According to r2SCAN+rVV10, a short-circuited Pt(111)/wurtzite Al0.67Sc0.33N(0001)/Pt(111) capacitor (8 cation planes thick, ordered alloy with zigzag chains of the rarer cation, fcc Pt strained to fit the film, abrupt single-domain model, with Ru in place of the metal of the electrode's first plane at its top interface, polarized away from the top interface, planes counted from the interface that the polarization points away from) (remark: not checked against measurements; an electrode reconstructed) has a PDOS of cation plane 1 at the Fermi level of 0.028 per eV per cation, a PDOS of cation plane 2 at the Fermi level of 0.0026 per eV per cation, a PDOS of cation plane 3 at the Fermi level of 0.00027 per eV per cation, a PDOS of cation plane 4 at the Fermi level of 4.3e-05 per eV per cation, a PDOS of cation plane 5 at the Fermi level of 0.00021 per eV per cation and a PDOS of cation plane 6 at the Fermi level of 0.00046 per eV per cation.